First-principles data

Within DFT-LDA, a neutral yttrium vacancy defect (VY) (next to 2 As, 1 P and 3 Te) in Y6As2PTe3 (space group P-1) (36-atom cell) is found to have a N(E) within ~0.4 eV of E_F of 0.320 states/eV per atom.
Within optB88-vdW, a neutral hafnium vacancy defect (VHf) in Hf2AlN (space group R-3m) (28-atom cell) is found to have a N(E) within ~0.4 eV of E_F of 0.336 states/eV per atom.
Within vdW-DF2, a neutral boron interstitial defect (B_{i}) in Ag7Cu2 (space group C2/m) (36-atom cell) is found to have a N(E) within ~0.4 eV of E_F of 0.267 states/eV per atom.
Within OFR2, palladium-site tin (SnPd) in Pd2In3 (space group P-3m1) (8.33% Sn) is found to have a N(E) within ~0.4 eV of E_F of 0.261 states/eV per atom.
MnFeSi4 (space group P4/mmm) was studied in hybrid DFT (HSE06), where its N(E) within ~0.4 eV of E_F equals 0.172 states/eV per atom, its near-E_F spin polarization equals 27.29 % and its largest atomic spin magnetic moment equals 1.046 μ_B.
Within revTPSS, a neutral iridium vacancy defect (VIr) (next to 3 Ca and 6 Sn) in CaIrSn (space group P31m) (27-atom cell) is found to have a N(E) within ~0.4 eV of E_F of 0.568 states/eV per atom.
Pd substituting for Ru (next to 1 Hf and 7 Sc) in Sc2HfRu3 (space group P-3m1) (1 in 18) was studied in DFT (r2SCAN), where its N(E) within ~0.4 eV of E_F equals 0.534 states/eV per atom.
Vanadium-site hafnium (Hf_{V}) in AlB2-type vanadium diboride (1 in 8) was studied in DFT (r2SCAN), where its N(E) within ~0.4 eV of E_F equals 0.380 states/eV per atom.